Simulation summary

We ran r2SCAN+rVV10 on the etch step COF2(g) → COF (on 1 Cu and 1 O) + F (on 2 Cu), with the surface's Cu-Cu formed, and Cu-Cu, Cu-Cu, Cu-O and Cu-O parted (COF2 breaking its C-F bond) on clean (111) surface of Cu2O (periodic surface cell, 1.24 nm² in area) (remark: the reference surface relaxed to a lower form; the saddle covers only a later part of the step; the surface is metastable, as it has a lower form) and found that its q_Bader(Cu, reacting atom) at the TS is 0.52 e, its q_Bader(O, reacting atom) at the TS is -1.15 e, its q_Bader(C, reacting atom) at the TS is 2.33 e and its q_Bader(F, reacting atom) at the TS is -0.64 e.
We ran r2SCAN+rVV10 on the reaction O-Cu(dmap)* + N2H4 → O-Cu(NHNH2)* + Hdmap (co-reactant's ligand exchange; following O-H* + Cu(dmap)2 → O-Cu(dmap)* + Hdmap; the grafted Cu is bonded to one O and one OH of the surface; dmap = 1-dimethylamino-2-propoxo) on α-cristobalite SiO2(101) with 4.9 single silanols per nm² (1.63 nm² cell) (remark: the reference surface relaxed to a lower form) and found that its Bader charge of reacting Cu (TS) is 0.94 e, its Bader charge of reacting O (TS) is -1.22 e and its Bader charge of reacting H (TS) is 0.56 e.